DFT results

With r2SCAN+rVV10, we obtain for the band of the rock of NH2 bonded to Hf and Si (2 modes per cell) at the reacting site after the step N-H* + Hf(NEtMe)4 → N-Hf(NEtMe)3* + HNEtMe on α-cristobalite SiO2(101) surface with 4.9 NH2/nm² (slab model with a cell area of 1.6 nm²) (remark: such values missed their lab check in r2SCAN+rVV10; one of several forms of this termination; the product may have lower forms; less sure, as it couples to atoms that were held) a harmonic wavenumber of the band's lowest mode of 498 cm-1 and a harmonic wavenumber of the band's highest mode of 520 cm-1. With r2SCAN+rVV10, we obtain for the band of the rock of SiH3 bonded to Si (2 modes per cell) at the reacting site after the step Si2H6(g) → Si2H5* + H* (at two bonded surface atoms (bare Ge and bare Ge)) on Si(110) slab with H atoms on the remaining surface sites (slab model with a cell area of 1.3 nm²) (remark: the product may have lower forms) a harmonic wavenumber of the band's lowest mode of 505 cm-1, a harmonic wavenumber of the band's highest mode of 517 cm-1, a harmonic wavenumber (as seen by a field normal to the surface) of 505 cm-1 and a harmonic wavenumber (as seen by a field parallel to the surface) of 511 cm-1.